Calculated properties

- monoclinic Mg4Ag3Zn2 (C2/m, no. 12): r2SCAN average net Bader charge per Mg atom 1.54 e, average net Bader charge per Ag atom -1.31 e, average net Bader charge per Zn atom -1.12 e
- tetragonal Na2SrEuF8 (I-4m2, no. 119): r2SCAN average net Bader charge per Na atom 0.92 e, average net Bader charge per Sr atom 1.72 e, average net Bader charge per Eu atom 2.46 e, average net Bader charge per F atom -0.75 e
- rhombohedral CrHf3S6 (R-3, no. 148): r2SCAN average net Bader charge per Cr atom 1.18 e, average net Bader charge per Hf atom 2.08 e, average net Bader charge per S atom -1.23 e
- orthorhombic YAuAs2 (Cmce, no. 64): r2SCAN average net Bader charge per Y atom 1.79 e, average net Bader charge per Au atom -0.29 e, average net Bader charge per As atom -0.75 e
- tetragonal P2O5 (P41212, no. 92): r2SCAN average net Bader charge per P atom 3.89 e, average net Bader charge per O atom -1.56 e
- monoclinic In3AsP2 (Cc, no. 9): r²SCAN+rVV10 average net Bader charge per In atom 0.92 e, average net Bader charge per As atom -0.85 e, average net Bader charge per P atom -0.96 e
- tetragonal ScNiBC (P4/nmm, no. 129): r2SCAN average net Bader charge per Sc atom 1.79 e, average net Bader charge per Ni atom -0.13 e, average net Bader charge per B atom 0.57 e, average net Bader charge per C atom -2.23 e
- tetragonal Y5Ga2As (I4/mcm, no. 140): r2SCAN average net Bader charge per Y atom 1.33 e, average net Bader charge per Ga atom -2.19 e, average net Bader charge per As atom -2.07 e
- trigonal PdAlPaO6 (P312, no. 149): r2SCAN average net Bader charge per Pd atom 1.54 e, average net Bader charge per Al atom 2.59 e, average net Bader charge per Pa atom 3.07 e, average net Bader charge per O atom -1.20 e
- orthorhombic ZrIr4Si2 (Pnma, no. 62): r2SCAN average net Bader charge per Zr atom 1.86 e, average net Bader charge per Ir atom -1.15 e, average net Bader charge per Si atom 1.37 e
- tetragonal FeZn2Al (I4/mmm, no. 139): r2SCAN average net Bader charge per Fe atom -0.63 e, average net Bader charge per Zn atom -0.33 e, average net Bader charge per Al atom 1.29 e
- monoclinic ZnCrO4 (C2/m, no. 12): r2SCAN average net Bader charge per Zn atom 1.48 e, average net Bader charge per Cr atom 2.22 e, average net Bader charge per O atom -0.92 e
- hexagonal Lu2Ni12P7 (P-6, no. 174): r2SCAN average net Bader charge per Lu atom 1.70 e, average net Bader charge per Ni atom 0.10 e, average net Bader charge per P atom -0.66 e
- tetragonal NpOs2Si2 (I4/mmm, no. 139): r2SCAN average net Bader charge per Np atom 1.60 e, average net Bader charge per Os atom -1.44 e, average net Bader charge per Si atom 0.64 e
- monoclinic BaNbF7 (P21/m, no. 11): r2SCAN average net Bader charge per Ba atom 1.79 e, average net Bader charge per Nb atom 3.16 e, average net Bader charge per F atom -0.71 e
- tetragonal CaCo2Ge2 (P4/nmm, no. 129): r2SCAN average net Bader charge per Ca atom 1.39 e, average net Bader charge per Co atom -0.32 e, average net Bader charge per Ge atom -0.38 e